First-principles data

Ba2LaRuO6 (R-3), Pb substituting for Ru, 1 in 4
functional: PBEsol
remark: not the ground state
total magnetic moment per cell: 8 μB
highest spin magnetic moment among all atomic sites: 1.458 μB

intermetallic V8Rh (I4/mmm), Vac_V^0 center (next to 8 V), 27-atom cell
functional: PBEsol
density of states within about 0.4 eV of the Fermi energy: 1.139 states/eV per atom

ZrTiGe2Te2 (P4mm)
functional: HSE06
mean atomic volume: 20.3 Å^3/atom

LiAlSi (F-43m), Sb substituting for Si, 1 in 16
functional: r2SCAN+SOC
substitutional energy: 0.35 eV

Rb2TaSCl5 (I4mm), V_Ta^0 center, 36-atom cell, from the pure elements
functional: HSE06
remark: doubtful: it includes the strain energy of another functional's geometry
energy of formation: 7.37 eV

Pb4SnS3Se2 (Cm), Bi_Se center (next to 6 Pb), 1 in 6
functional: r²SCAN
substitutional energy: 2.46 eV

YZn2Sn2 (Cmcm), (001) surface, 6.5 Å film
functional: r²SCAN
remark: doubtful
density of states within about 0.2 eV of the Fermi energy: 0.601 states/eV per atom

strontium palladium silver arsenide (SrPdAgAs2) (P4/nmm)
functional: HSE06
calculated electronic band gap: 0.00 eV